Simulation summary

CHGNet 0.3.0 (machine-learned potential) run on hexagonal Ti6SeO5 in P-62m, (10-10) biaxial strain, ε = -1% finished: E_strain = 0.849 meV atom⁻¹, mean in-plane normal stress in the tension-positive convention = -1.582 GPa
LDA run on trigonal Ti6Sn2O in P-3m1 finished: electronic DOS in a window of about ±0.2 eV centered on the Fermi energy = 1.018 states/eV per atom
optPBE-vdW run on tetragonal LaAu2Si2 in I4/mmm finished: lowest zone-center optical phonon frequency (negative if imaginary) = 51.86 cm-1
r2SCAN run on tetragonal Zn2AuCu in P4/mmm finished: resistivity–mean free path product in the basal plane = 8.354 10⁻¹⁶ Ω m², bulk resistivity × MFP, c direction = 8.618 10⁻¹⁶ Ω m²
r2SCAN run on cubic Sc4As3N in Pm-3m (remark: doubtful: the cell and its end members may not have kept one structure) finished: mixing energy relative to ScN and ScAs in the Fm-3m structure = 368.1 meV atom⁻¹
HSE06 run on MgCdZn2Se2S2 in C2 finished: formation energy = -1.01 eV per atom
HSE06 run on tetragonal CdZn5S6 in P-4m2 finished: calculated VBM–CBM gap = 3.00 eV
HSE06 run on orthorhombic LaZn3 in Pmmn finished: electronic DOS in a window of about ±0.2 eV centered on the Fermi energy = 0.571 states/eV per atom
r2SCAN run on tetragonal BeZn3Te4 in I-42m finished: calculated VBM–CBM gap = 2.29 eV
PBEsol run on tetragonal ZrTiPd in P4/nmm finished: electronic DOS in a window of about ±0.2 eV centered on the Fermi energy = 0.838 states/eV per atom, modulus of rigidity (Hill average) = 47.50 GPa, VRH-averaged elastic modulus E = 128.3 GPa, elastic tensor component C11 = 203.8 GPa, elastic tensor component C12 = 97.77 GPa, elastic tensor component C13 = 130.3 GPa
PBEsol run on LaO in Fddd finished: electronic DOS in a window of about ±0.4 eV centered on the Fermi energy = 0.515 states/eV per atom
PBEsol run on cubic MgNbRuIr in F-43m (remark: without LO-TO splitting) finished: maximum zone-center phonon frequency (no LO-TO splitting) = 335 cm-1
LDA run on monoclinic ordered Sr0.5Ca0.5ScPO in Pm finished: formation energy = -2.33 eV per atom
MACE-MPA-0 (machine-learned potential) run on rhombohedral LiAgPb2Cl6 in R3 finished: elastic tensor component C44 = 6.08 GPa, polycrystalline Poisson's ratio ν (Hill average) = 0.387, longitudinal wave speed cL in a polycrystal = 2.581 km s⁻¹, isotropic aggregate VS = 1.109 km s⁻¹, θD^el = 123.5 K
r2SCAN run on tetragonal SrNiGe3 in I4mm finished: electronic DOS in a window of about ±0.2 eV centered on the Fermi energy = 0.326 states/eV per atom
optPBE-vdW run on triclinic LiCaBO3 in P-1 (remark: doubtful) finished: harmonic mean of the directional hole effective masses = 3.551 m_e
HSE06 run on tetragonal Cs2MgCl4 in I4/mmm finished: density = 3.211 g/cm^3, average nearest-neighbor distance ⟨dNN⟩ = 2.812 Å, lattice parameter a = 5.125 Å, cell parameter along the c axis = 17.00 Å, average of the 6 shortest interatomic distances from the Mg site = 2.538 Å
r2SCAN run on hexagonal BaAlInO4 in P6_3 finished: volume = 16.9 Å3/atom
r2SCAN run on rhombohedral Al5P3BiSb in R3m, under +3.6% shear between [1-100] and [0001] finished: calculated VBM–CBM gap = 0.00 eV
LAK run on Ta4CSb2P in P-3m1 finished: volume = 17.8 Å3/atom
PET-MAD-S 1.6 (machine-learned potential) run on orthorhombic Nb6CN5 in Amm2 (remark: without LO-TO splitting) finished: maximum zone-center phonon frequency (no LO-TO splitting) = 695 cm-1
PBEsol run on hexagonal Pt2AsTe in P-6m2 finished: electronic DOS in a window of about ±0.2 eV centered on the Fermi energy = 0.635 states/eV per atom, average Fermi velocity = 5.297 10⁵ m/s, direction-averaged Drude plasma frequency = 6.309 eV, intraband plasma energy for polarisation parallel to the basal plane = 6.023 eV, free-carrier plasma energy in the c direction = 6.845 eV, bulk resistivity × MFP, directional mean = 9.351 10⁻¹⁶ Ω m²
GFN1-xTB (tight binding) run on Ge11Sn5 in P3m1 finished: volume = 26.8 Å3/atom
EV93 run on cubic NaSrAlH6 in F-43m finished: one-third of the trace of the high-frequency dielectric tensor = 3.442, directionally averaged long-wavelength refractive index = 1.855, birefringence (ne − no) = 0.000